Computed values

monoclinic Mg2V3O8 (C2/m, #12) | WC (remark: doubtful: it includes the strain energy of another functional's geometry) | heat of formation: -2.61 eV per atom
tetragonal LiLaRu2O6 (P4/mmm, #123) | SevenNet-l3i5 (machine-learned potential) | heat of formation: -1.60 eV per atom